Computed values

BaZnIn2Ge (space group #44); DFT-r2SCAN; D(EF) 0.24 per eV per atom
Sr6IrPt (space group Amm2); r²SCAN+rVV10; D(EF) 0.60 per eV per atom
Cr3PdN (space group #115); DFT-r2SCAN; D(EF) 0.58 per eV per atom
Zr2Pt3Al5 (space group Cmc21); DFT-r2SCAN; D(EF) 0.37 per eV per atom
LaRh6GeSi3 (space group #187); DFT-r2SCAN; D(EF) 0.32 per eV per atom
HfTi3In2C2 (space group #156); DFT-r2SCAN; D(EF) 0.27 per eV per atom
Ca3Ni8Au (space group #160); DFT-r2SCAN; D(EF) 0.71 per eV per atom
Cs12O3Cl5 (space group P-62m); r²SCAN+rVV10; D(EF) 0.098 per eV per atom
Sc4MgC2Sb (space group P-6m2); DFT-r2SCAN; D(EF) 0.32 per eV per atom
MnCu4Zn15 (space group #123); DFT-r2SCAN; D(EF) 0.23 per eV per atom
VMoB2 (space group #38); DFT-r2SCAN; D(EF) 0.44 per eV per atom
Mn2CrO6 (space group #162); r²SCAN+U; D(EF) 0.25 per eV per atom
RuCuGa2 (space group #67); DFT-r2SCAN; D(EF) 0.31 per eV per atom
ZrMnNi6 (space group P4/mmm); DFT-r2SCAN; D(EF) 0.54 per eV per atom
Os3Be17 (space group #204); DFT-r2SCAN; D(EF) 0.13 per eV per atom
NbNiSe5 (space group #63); r²SCAN+rVV10; D(EF) 0.22 per eV per atom
CaNiPd2Ga4 (space group #166); DFT-r2SCAN; D(EF) 0.33 per eV per atom
Zr4Ni3Ir (space group #25); DFT-r2SCAN; D(EF) 0.67 per eV per atom
RhPtZnGa (space group #216); DFT-r2SCAN; D(EF) 0.61 per eV per atom
Y2RhIrSi2 (space group #26); DFT-r2SCAN; D(EF) 0.36 per eV per atom
RuPdZnAl (space group #216); DFT-r2SCAN; D(EF) 0.32 per eV per atom
Ti3ZnIn2 (space group #123); DFT-r2SCAN; D(EF) 0.45 per eV per atom
SrAg7Zn5 (space group #44); DFT-r2SCAN; D(EF) 0.31 per eV per atom
Co14NiPd (space group Amm2); DFT-r2SCAN; D(EF) 0.82 per eV per atom